Q: What does DFT-r2SCAN give for Mg2MnRh9 [P4/mmm]?
A: The average Bader volume of Mg is 4.9 Å3, the average Bader volume of Mn is 9.8 Å3 and the average Bader volume of Rh is 16.6 Å3.

Q: What does r2SCAN+U+rVV10 give for RbHg2TiBr8 [P-1]?
A: The average Bader volume of Rb is 29.9 Å3, the average Bader volume of Hg is 23.8 Å3, the average Bader volume of Ti is 10.4 Å3 and the average Bader volume of Br is 36.8 Å3.

Task: estimate the DFT-r2SCAN result for Sc6Mg5Sn [Cmmm, No. 65].
Answer: average Bader volume of Sc 17.1 Å3, average Bader volume of Mg 24.9 Å3 and average Bader volume of Sn 45.0 Å3

Task: estimate the DFT-r2SCAN result for CsRbPbF6 [P312].
Answer: average Bader volume of Cs 38.1 Å3, average Bader volume of Rb 26.4 Å3, average Bader volume of Pb 13.2 Å3 and average Bader volume of F 18.5 Å3

Task: estimate the DFT-r2SCAN result for YAgGa [P-62m, No. 189].
Answer: average Bader volume of Y 16.5 Å3, average Bader volume of Ag 23.3 Å3 and average Bader volume of Ga 22.8 Å3

Q: What does DFT-r2SCAN give for Ca2CuGe [P21/m, No. 11]?
A: The average Bader volume of Ca is 15.9 Å3, the average Bader volume of Cu is 29.0 Å3 and the average Bader volume of Ge is 36.7 Å3.

Q: What does DFT-r2SCAN give for Ti3NiC [Cmcm]?
A: The average Bader volume of Ti is 10.6 Å3, the average Bader volume of Ni is 20.6 Å3 and the average Bader volume of C is 13.3 Å3.

Task: estimate the r2SCAN+rVV10 result for KSnVTe4 [Pm, No. 6].
Answer: average Bader volume of K 23.2 Å3, average Bader volume of Sn 20.6 Å3, average Bader volume of V 12.2 Å3 and average Bader volume of Te 42.9 Å3

Q: What does DFT-r2SCAN give for Zr2Ni2Zn3 [C2/m]?
A: The average Bader volume of Zr is 14.8 Å3, the average Bader volume of Ni is 16.0 Å3 and the average Bader volume of Zn is 14.9 Å3.

Task: estimate the r2SCAN+rVV10 result for SrCaPCl [P3m1].
Answer: average Bader volume of Sr 19.9 Å3, average Bader volume of Ca 16.3 Å3, average Bader volume of P 46.4 Å3 and average Bader volume of Cl 40.1 Å3

Task: estimate the r2SCAN+rVV10 result for RbKCdBr4 [P21/m].
Answer: average Bader volume of Rb 29.4 Å3, average Bader volume of K 22.3 Å3, average Bader volume of Cd 20.5 Å3 and average Bader volume of Br 43.6 Å3

Task: estimate the r2SCAN+rVV10 result for LiTl4Np3Te8 [R-3m, No. 166].
Answer: average Bader volume of Li 4.5 Å3, average Bader volume of Tl 31.7 Å3, average Bader volume of Np 23.2 Å3 and average Bader volume of Te 43.0 Å3

Task: estimate the DFT-r2SCAN result for La2ScInO [P4/mmm, No. 123].
Answer: average Bader volume of La 25.1 Å3, average Bader volume of Sc 16.6 Å3, average Bader volume of In 39.1 Å3 and average Bader volume of O 13.0 Å3

Q: What does r2SCAN+rVV10 give for CsYCuBr5 [C2/c, No. 15]?
A: The average Bader volume of Cs is 38.7 Å3, the average Bader volume of Y is 14.8 Å3, the average Bader volume of Cu is 16.3 Å3 and the average Bader volume of Br is 39.9 Å3.

Q: What does DFT-r2SCAN give for strontium orthostannate [P42/ncm, No. 138]?
A: The average Bader volume of Sr is 17.1 Å3, the average Bader volume of Sn is 9.4 Å3 and the average Bader volume of O is 15.1 Å3.

Q: What does DFT-r2SCAN give for NiPdCuSb [F-43m, No. 216]?
A: The average Bader volume of Ni is 12.3 Å3, the average Bader volume of Pd is 16.0 Å3, the average Bader volume of Cu is 11.7 Å3 and the average Bader volume of Sb is 17.8 Å3.